First-principles data

Crystal	Symmetry	Case	Theory	Remark	Result
wurtzite GaN	No. 186	cadmium–fluorine complex (Cd(Ga)–F(N)), in its lowest form at each charge	HSE06 hybrid DFT	a charge isn't stable at this strain; not checked against measurements	formation energy at +2% (001) biaxial strain relative to the unstrained crystal, charge state -1, Fermi level at the valence band maximum -493 meV
wurtzite InN	-	interstitial platinum (Pt(i))	DD-RSH-CAM	an unsure finite-size correction; a lower state may be missing; spin-orbit coupling matters here, and is left out; less sure for a partly filled d or f shell; this method missed its lab check	ε(+2/+1) − Ev 0.34 eV; Ec − ε(+2/+1) 0.34 eV